Simulation summary

Crystal & Space group & System & Method & Remark & Result \\
\hline
3-layer stack of MoSi2N4 in AbBcBbA BaAcAaB AbBcBbA stacking & - & site order: bottom to top, uppercase = anion & optB86b-vdW & not checked against measurements; this method probably binds layers somewhat too strongly & interlayer binding energy (per interface) 29.38 meV/Å² \\
the reaction TaF5* → TaF4* + F* on Al-terminated Al3Ta(110) precovered with 2.9 I per nm² & - & 1.4 nm² cell & harmonic transition-state theory on rev-vdW-DF2 & this method missed its lab check on clean surfaces' barriers & log10 of the backward rate constant in s⁻¹ (300 °C, per site at unit coverages) 10.2; log10 of the reaction probability per collision from the gas (300 °C, if the layer doesn't block it) 0.0 \\
aqueous reaction of HF$_{2}$⁻ and NH$_{4}$⁺ with Si(NHSiH$_{3}$)(NH$_{2}$)$_{2}$-NHSiH$_{3}$ (a model cluster for Si3N4) that breaks the Si–N bond & - & 3 extra explicit H2O, [preassociated etchant] = 1 M, associative alternative to the lowest-energy path found & ωB97M-V/C-PCM//B3LYP-D4 & this method missed its lab check; ωB97M-V's Si-N barriers are far below those from measured etch rates & Gibbs energy barrier at 25 °C (largest rise from the reactants or any minimum reached first) 44.3 kJ/mol \\
cubic Y$_{2}$O$_{3}$ & #206 & Sc$_{Y}$, charge +1, spin 1/2, on the Y site with 6 O at a mean 2.28 Å, about C1 symmetry, nucleus: O with 1 Sc at 2.29 Å and 3 Y at 2.34 to 2.64 Å, with the most spin & r2SCAN on HSE06 geometries & in a test radical the isotropic part was over 25% off the all-electron value & isotropic ¹⁷O hyperfine coupling a -72.3 MHz; axial ¹⁷O hyperfine coupling b (A∥ = a + 2b) -93.9 MHz \\
β-Si$_{3}$N$_{4}$ & - & Mg$_{Si}$–C$_{N}$, most stable configuration of each charge state & HSE & the pair may not be bound; not checked against measurements & relaxation volume (charge -2, Fermi level at the valence band top) 13.5 Å³; relaxation volume (charge -2, Fermi level at the conduction band bottom) 9.0 Å³ \\
the aqueous reaction H2O + Sn(OH)3(OSnF3) → SnF3(OH) + Sn(OH)4 & - & undissociated molecules at 1 mol/L in pure water, no explicit solvent & DLPNO-CCSD(T)/CBS//B3LYP-D4 plus ωB97M-V/SMD solvation & checked against only a few measurements & Gibbs energy of reaction at 25 °C -6.1 kJ/mol \\
AlH(CH$_{3}$)$_{2}$_ad on the Al$_{3}$Sc(111) facet terminated by both Al and Sc and already bearing I adatoms at an areal density of 5.2 nm⁻² & - & surface cell area 1.16 nm² & RPBE//rev-vdW-DF2 & the same calculation in rev-vdW-DF2 missed its lab check on clean surfaces; an adsorbed state may be short-lived; it binds differently on the clean surface & change in adsorption energy from the clean surface (positive if weaker) 0.69 eV \\
second transition state in the aqueous cleavage of the Si-O bond of Si(CH3)2-O in the ring Si(CH3)2O(SiH2O) (a cluster model of a low-k organosilicate) by water & - & 3 further explicit waters, in pure water, associative path; at this point: Si-O breaks & B3LYP-D4/C-PCM & - & Si-O distance (bond to the leaving group) 2.380 Å; magnitude of the imaginary frequency 174 cm-1 \\